PBEsol ΔSCF on r2SCAN+rVV10 geometries gives a C atom (bonded to 3 H and N; C-N 1.46 Å) of intact adsorbed Zr(NMe2)4 on pristine monoclinic HfO2(-111) (adsorption density 0.76 nm⁻²) (remark: its lab check passed, but had no case like this) a C 1s core-level binding energy (CLBE, from the surface's pre-adsorption vacuum level, aligned to one measured peak) of 290.78 eV.